DFT results

[r²SCAN] URu2Zn (P4/mmm, #123): electrons per atom (filled shells, U 6d) = 3.3, band centre from the Fermi level (filled shells, U 6d) = -3.60 eV, electrons per atom (filled shells, U 5f) = 2.9, band centre from the Fermi level (filled shells, U 5f) = -1.82 eV, electrons per atom (filled shells, Ru 4d) = 7.3, band centre from the Fermi level (filled shells, Ru 4d) = -2.75 eV
[r²SCAN+rVV10] ZrNAt (Pmmn, #59): formation energy = -1.53 eV/atom
[r²SCAN] PtCu4 (I4/m, #87): states at Fermi level with spin-orbit coupling = 0.33 per eV per atom, cohesive energy with spin-orbit coupling = 4.25 eV/atom
[r²SCAN] Dy3NSe3 (Pnma, #62): mean Bader basin volume (Dy) = 16.2 Å³, mean Bader basin volume (N) = 15.9 Å³, mean Bader basin volume (Se) = 32.4 Å³
[r²SCAN+rVV10] calcium subnitride (P-3m1, #164): permittivity at 633 nm (ε1) = 5.6, permittivity at 633 nm (ε2) = 1.4
[r²SCAN] dicalcium stannide (P6_3/mmc, #194): nearest neighbours (Ca–Sn) = 3.10 Å
[r²SCAN] Mg2Ru5SnSi2 (P4/mbm): volume = 15.3 Å³/atom
[r²SCAN] La2Ni3AlSn4 (P-4m2, #115): resistivity times mean free path along worst axis = 40.6 ×10⁻¹⁶ Ω m²